crystal, symmetry, system, method, remark, result, observed
CPtSiSn, R3m, on the lattice of PbSiCSn, r²SCAN+rVV10, doubtful, density of states within about 0.2 eV of the Fermi energy 0.259 states/eV per atom, -
Ge2SbGaTe5, P3m1, -, rSCAN, -, density of states within about 0.2 eV of the Fermi energy 0.247 states/eV per atom, -
K5CuSe3, P-62m, -, hybrid DFT (HSE06), -, calculated energy band gap 1.64 eV, -
LuS, Fm-3m, on the lattice of YS, DFT (PBE), -, average nearest-neighbor distance 2.760 Å; ⟨d⟩ from the Lu site to its 6 NNs 2.760 Å, -
trigonal selenium, -, at 0.5 GPa, r²SCAN+D3(BJ), -, calculated energy band gap 1.01 eV, "Se (hexagonal, P3121) at ambient pressure: band gap 1.74 eV (300 K)"
ordered Ga0.5Al0.5N, Pmn2_1, -, DFT (PBE), -, Hill shear modulus 110.6 GPa; polycrystalline Young's modulus (Hill) 276.1 GPa; isotropic Poisson ratio (VRH) 0.248; empirically estimated Vickers hardness 16.70 GPa; polycrystalline longitudinal elastic wave velocity vl 8.450 km s⁻¹, -
Hf2O6PbSn, Amm2, -, GLLB-SC, -, electron band mass 0.39 m_e, -
MgS, F-43m, +0.75% uniaxial strain along [111], HSE06@PBE, -, calculated energy band gap 4.42 eV, -
tetragonal Mo5Si3, I4/mcm, -0.5% biaxial strain in the (001) plane, MACE-MPA-0 (machine-learned potential), -, E_strained − E_unstrained 1.276 meV/atom; mean in-plane normal stress in the tension-positive convention -2.878 GPa, -
Ir5Mo7Pt3W, Pm, -, DFT (PBEsol), -, smallest first-neighbour distance of molybdenum 2.673 Å; longest Mo–neighbour distance in the first coordination sphere 2.841 Å, -
Au4PbSiP4, Amm2, -, vdW-DF2, -, density of states within about 0.2 eV of the Fermi energy 0.336 states/eV per atom, -
wolframite-type scandium tantalate, P2/c, +0.8% biaxial strain in the (100) plane, DFT (PBEsol), -, cell length a 4.754 Å; cell parameter along the b axis 5.716 Å; c 5.138 Å; crystal density 6.897 g/cm^3; average nearest-neighbor distance 1.958 Å; smallest first-neighbour distance of oxygen 1.899 Å, -